DFT results

Q: What does r²SCAN give for monoclinic Cd5SnSe3TeS2 in Cm, No. 8 (shear strain of +4.5% between the [010] and [100] directions)?
A: The density of states within about 0.4 eV of the Fermi energy is 0.060 states/eV per atom, the E(ε) − E(0) is 4.409 meV per atom and the tangential stress is 1.179 GPa.

Task: estimate the r2SCAN+rVV10+SOC result for tetragonal SnAu3Sr in P4/nmm, No. 129.
Answer: density of states within about 0.2 eV of the Fermi energy 0.428 states/eV per atom

Q: What does MS1 give for rhombohedral In4ZnP4Se in R3m, No. 160 (+2.4% (0001) biaxial strain, out-of-plane dimension fixed)?
A: The calculated minimum vertical band gap is 0.802 eV.

Q: What does GLLB-SC give for monoclinic SbAs3Se6 in P2_1/m, No. 11?
A: The calculated minimum vertical band gap is 1.176 eV.

Q: What does mBEEF give for hexagonal In2AuIrLi4 in P-6m2, No. 187 (remark: doubtful)?
A: The density of states within about 0.2 eV of the Fermi energy is 0.375 states/eV per atom.

Task: estimate the PBEsol+U result for trigonal Hg2Zn2SSe3 in P3m1, No. 156 (+1.6% biaxial strain parallel to (0001)).
Answer: E(ε) − E(0) 3.499 meV per atom and direction-averaged in-plane stress σip (positive for tension) 1.515 GPa

Task: estimate the r²SCAN result for BaAl4S7 in C2/c (remark: doubtful).
Answer: hole effective mass (harmonic mean over directions) 1.065 m_0

Task: estimate the HSE result for orthorhombic PtIrMnTi in Pmmm, No. 47 (using the TiMnCoPt cell parameters).
Answer: calculated electronic band gap 0.00 eV

Task: estimate the GGA-PBEsol result for CaLaGaSn in Amm2.
Answer: volume per atom 28.4 A^3/atom

Q: What does SG4 give for tetragonal Hg2SiSe4 in I-42m, No. 121 (using the Hg2SiS4 cell parameters)?
A: The elastic modulus C33 is 56.27 GPa, the elastic modulus C44 is 18.29 GPa, the νH is 0.393, the isotropic aggregate VP is 3.027 km/s, the vt (polycrystal) is 1.269 km/s and the elastic Debye temperature θD is 148.0 K.

Task: estimate the LDA result for wurtzite MnTe in P63mc (+2% biaxial strain in the (10-10) plane, other dimensions held) (remark: not the ground state).
Answer: magnetization M 2.46 μB per atom

Task: estimate the r²SCAN result for tetragonal AuGdOSe in P4/nmm, No. 129.
Answer: magnetization M 1.75 μB per atom

Task: estimate the GGA-PBEsol result for UPt in Cmcm (+3.6% biaxial strain in the (001) plane, other dimensions held) (remark: doubtful: a label or description may not fit the structure that was computed).
Answer: lowest zone-center optical phonon frequency (negative if imaginary) 34.84 1/cm

Q: What does SevenNet-l3i5+D3(BJ) (machine-learned potential) give for tetragonal Lu2Sr2O5 in P4/mmm, No. 123?
A: The volume per atom is 15.9 A^3/atom.

Task: estimate the HSE result for tetragonal Al3AgFe2 in P4/mmm, No. 123.
Answer: volume per atom 13.2 A^3/atom

Task: estimate the HSE result for a sheet of CrS2 (remark: not the ground state).
Answer: maximum site-projected spin moment 2.795 μ_B

Task: estimate the SevenNet-0 (machine-learned potential) result for α-TeO2 in P41212 (+1% uniaxial strain along [001]).
Answer: E(ε) − E(0) 0.240 meV per atom and tension-positive uniaxial stress 0.463 GPa

Task: estimate the HSE result for trigonal WAlLaO6 in P312, No. 149.
Answer: calculated minimum vertical band gap 4.614 eV

Q: What does OFR2 give for LiCu3 in Pm-3m?
A: The density of states within about 0.2 eV of the Fermi energy is 0.319 states/eV per atom and the average electron speed at the Fermi level is 7.571 10⁵ m/s.

Task: estimate the GGA-PBEsol result for AuNi2InSb in P3m1.
Answer: volume per atom 16.7 A^3/atom

Q: What does SCAN give for tetragonal MnCu4Te4 in I-42m, No. 121?
A: The density of states within about 0.2 eV of the Fermi energy is 0.435 states/eV per atom, the spin polarisation near the Fermi level is 28.85 % and the maximum site-projected spin moment is 4.023 μ_B.

Task: estimate the PET-MAD-S 1.6 (machine-learned potential) result for trigonal NbTaC2 in P-3m1, No. 164 (remark: without LO-TO splitting).
Answer: top zone-centre optical mode 708 1/cm

Task: estimate the GGA-PBEsol result for tetragonal MgZn2Si2O7 in P-42_1m, No. 113.
Answer: density 3.757 g/cc, average nearest-neighbor distance 1.699 angstrom, cell length a 7.612 angstrom, lattice parameter c 4.930 angstrom and average distance from the Zn site to its 8 nearest neighbors 2.456 angstrom

Q: What does PET-OMat-S (machine-learned potential) give for Cu3AsSe4 in P-43m?
A: The isotropic aggregate VP is 3.968 km/s, the vt (polycrystal) is 1.731 km/s and the elastic Debye temperature θD is 207.3 K.
Experiment gives Cu3AsSe4 (I-42m) a longitudinal speed of sound of 3.5 km/s (298 K, ultrasound) and a transverse speed of sound of 2.1 km/s (298 K, ultrasound). Experiment gives Cu3AsSe4 (sphalerite, F-43m) a Debye temperature of 169 K.